DFT results

A neutral Pd-on-Ge antisite (next to 2 Ge, 2 Pd and 4 Pt) in Pt7PdGe3Si5 (space group Pm) (32-atom cell) was studied in r2SCAN meta-GGA, where its mean outward NN displacement Δr around the defect equals 0.043 angstrom and its max. displacement of host atoms equals 0.227 angstrom.

Within r2SCAN meta-GGA, the neutral Ti_Ir defect in tetragonal TiIr2In (space group P4/mmm) (32 atoms/cell) is found to have a mean outward NN displacement Δr around the defect of 0.015 angstrom and a max. displacement of host atoms of 0.130 angstrom.

The neutral Sn_Hg defect in rhombohedral SnHgSe2 (space group R3m) (28 atoms/cell) was studied in r²SCAN+D3(BJ), where its mean outward NN displacement Δr around the defect equals 0.308 angstrom and its max. displacement of host atoms equals 2.381 angstrom.

Within r2SCAN meta-GGA, the neutral Cr_Hf defect (site 2 of 2) in monoclinic HfMo2CrN4 (space group Pm) (32 atoms/cell) is found to have a mean outward NN displacement Δr around the defect of -0.069 angstrom and a max. displacement of host atoms of 0.087 angstrom.

Within r2SCAN meta-GGA, a neutral Pt-on-Y antisite in YRhPt2 (space group P4/mmm) (32-atom cell) is found to have a mean outward NN displacement Δr around the defect of -0.084 angstrom and a max. displacement of host atoms of 0.107 angstrom.

Within r2SCAN meta-GGA, the neutral V_Si defect in rhombohedral Ca2IrSi (space group R3m) (28 atoms/cell) is found to have a mean outward NN displacement Δr around the defect of 0.240 angstrom and a max. displacement of host atoms of 0.242 angstrom.

The neutral V_Mn defect (next to 6 Mn) in trigonal Ta2CrMn8Al (space group P3m1) (36 atoms/cell) was studied in r2SCAN meta-GGA (remark: doubtful), where its mean outward NN displacement Δr around the defect equals -0.171 angstrom and its max. displacement of host atoms equals 0.203 angstrom.

The neutral v_Ta defect (site 2 of 2) in tetragonal V3Ta2NbC6 (space group P4mm) (48 atoms/cell) was studied in r2SCAN meta-GGA, where its mean outward NN displacement Δr around the defect equals 0.018 angstrom and its max. displacement of host atoms equals 0.177 angstrom.

Within r2SCAN meta-GGA, the neutral V_Si defect in tetragonal Ge2Si (space group I4_1/amd) (30 atoms/cell) is found to have a mean outward NN displacement Δr around the defect of -0.261 angstrom and a max. displacement of host atoms of 0.265 angstrom.

Within r2SCAN meta-GGA, the neutral V_Mg defect (next to 3 S and 1 Se) in monoclinic ordered Mg0.5Cd0.5S0.5Se0.5 (space group Cm) (36 atoms/cell) is found to have a mean outward NN displacement Δr around the defect of 0.103 angstrom and a max. displacement of host atoms of 0.219 angstrom.

Within r2SCAN meta-GGA, the neutral V_Rh defect (site 1 of 2) in orthorhombic Ta2Rh3 (space group Fdd2) (30 atoms/cell) is found to have a mean outward NN displacement Δr around the defect of -0.040 angstrom and a max. displacement of host atoms of 0.098 angstrom.

Within r2SCAN meta-GGA, the neutral V_Si defect in tetragonal Hg2SiTe4 (space group I-42m) (35 atoms/cell) is found to have a mean outward NN displacement Δr around the defect of -0.259 angstrom and a max. displacement of host atoms of 0.447 angstrom.

The neutral V_Ni defect (next to 2 Ni, 3 Sb and 3 Sn) in triclinic Ni3Sn2Sb2 (space group P1) (35 atoms/cell) was studied in r2SCAN meta-GGA, where its mean outward NN displacement Δr around the defect equals -0.040 angstrom and its max. displacement of host atoms equals 0.155 angstrom.

The neutral V_S defect (next to 3 Al and 1 Zn) in tetragonal ZnAl5S8 (space group I-4m2) (28 atoms/cell) was studied in r2SCAN meta-GGA, where its mean outward NN displacement Δr around the defect equals -0.488 angstrom and its max. displacement of host atoms equals 1.793 angstrom.

Within DFT (PBEsol), a neutral Ra vacancy in Ra2VNbO6 (space group Fm-3m) (30-atom cell) (remark: not the ground state) is found to have a mean outward NN displacement Δr around the defect of 0.019 angstrom and a max. displacement of host atoms of 0.174 angstrom.

The neutral V_Mg defect (site 2 of 2) in rhombohedral Mg2PbMnO6 (space group R3) (40 atoms/cell) was studied in r2SCAN meta-GGA, where its mean outward NN displacement Δr around the defect equals 0.142 angstrom and its max. displacement of host atoms equals 0.172 angstrom.

Within DFT (PBEsol), the neutral V_P defect (site 7 of 8) in trigonal ordered Ta0.5Nb0.5MoP2 (space group P3m1) (48 atoms/cell) is found to have a mean outward NN displacement Δr around the defect of 0.014 angstrom and a max. displacement of host atoms of 0.114 angstrom.

Within r2SCAN meta-GGA, the neutral V_N defect (next to 1 Hf and 5 Zr) in tetragonal ordered Hf0.4Zr0.6N (space group I4/mmm) (50 atoms/cell) is found to have a mean outward NN displacement Δr around the defect of 0.028 angstrom and a max. displacement of host atoms of 0.077 angstrom.

The neutral V_S defect (site 3 of 3) in orthorhombic Na2Ga2GeS6 (space group Fdd2) (44 atoms/cell) was studied in HSE06 hybrid DFT, where its mean outward NN displacement Δr around the defect equals -0.347 angstrom and its max. displacement of host atoms equals 0.802 angstrom.

Within DFT (PBEsol), the neutral Se_Al defect in rhombohedral ordered In0.5Al0.5Se (space group R3m) (28 atoms/cell) is found to have a mean outward NN displacement Δr around the defect of 0.098 angstrom and a max. displacement of host atoms of 0.168 angstrom.

Within r2SCAN meta-GGA, the neutral V_Bi defect (site 1 of 3) in triclinic MgBi4O8 (space group P-1) (26 atoms/cell) is found to have a mean outward NN displacement Δr around the defect of 0.415 angstrom and a max. displacement of host atoms of 0.597 angstrom.

Within r2SCAN meta-GGA, the neutral V_O defect (site 3 of 3) in monoclinic La6CO5 (space group C2/m) (36 atoms/cell) is found to have a mean outward NN displacement Δr around the defect of 0.063 angstrom and a max. displacement of host atoms of 0.073 angstrom.

Within r2SCAN meta-GGA, the neutral Al_Ti defect (site 1 of 2) in rhombohedral Al4Ti3C6 (space group R-3m) (52 atoms/cell) is found to have a mean outward NN displacement Δr around the defect of 0.012 angstrom and a max. displacement of host atoms of 0.018 angstrom.

The neutral V_Sc defect (site 2 of 3) in tetragonal Sc5IrPt4 (space group P4/mmm) (40 atoms/cell) was studied in r2SCAN meta-GGA, where its mean outward NN displacement Δr around the defect equals 0.030 angstrom and its max. displacement of host atoms equals 0.239 angstrom.

Within r2SCAN meta-GGA, the neutral Pt_Zn defect (8-fold site) in tetragonal Mg5PtZn4 (space group P4/mmm) (40 atoms/cell) is found to have a mean outward NN displacement Δr around the defect of -0.074 angstrom and a max. displacement of host atoms of 0.225 angstrom.

The neutral Sr_Cu defect in tetragonal SrCuGe (space group P4/nmm) (24 atoms/cell) was studied in r2SCAN meta-GGA, where its mean outward NN displacement Δr around the defect equals 0.316 angstrom and its max. displacement of host atoms equals 0.327 angstrom.

Within r²SCAN+rVV10, a neutral I-on-Tl antisite in MoTlOI4 (space group P1) (28-atom cell) (remark: not the ground state) is found to have a mean outward NN displacement Δr around the defect of 0.063 angstrom and a max. displacement of host atoms of 0.212 angstrom.

Within r2SCAN meta-GGA, the neutral Zn_Mg defect (site 3 of 3) in trigonal ordered Mg0.375Cd0.25Zn0.375O (space group P3m1) (48 atoms/cell) is found to have a mean outward NN displacement Δr around the defect of 0.009 angstrom and a max. displacement of host atoms of 0.010 angstrom.

Within r2SCAN meta-GGA, the neutral V_Ti defect (site 2 of 2) in tetragonal Ti8AlC4 (space group I4/m) (26 atoms/cell) is found to have a mean outward NN displacement Δr around the defect of 0.078 angstrom and a max. displacement of host atoms of 0.095 angstrom.

Within r2SCAN meta-GGA, a neutral In vacancy (next to 1 Ga, 4 In and 7 Mg) in Mg4In5Ga (space group P-1) (30-atom cell) is found to have a mean outward NN displacement Δr around the defect of -0.066 angstrom and a max. displacement of host atoms of 0.244 angstrom.

The neutral V_In defect (next to 4 P) in orthorhombic ordered InP0.75As0.125Sb0.125 (space group Amm2) (32 atoms/cell) was studied in r2SCAN meta-GGA, where its mean outward NN displacement Δr around the defect equals -0.138 angstrom and its max. displacement of host atoms equals 0.150 angstrom.

Within r²SCAN+rVV10, the neutral V_Se defect (site 4 of 7) in trigonal NbW3Se7Te (space group P3m1) (48 atoms/cell) is found to have a mean outward NN displacement Δr around the defect of 0.190 angstrom and a max. displacement of host atoms of 0.315 angstrom.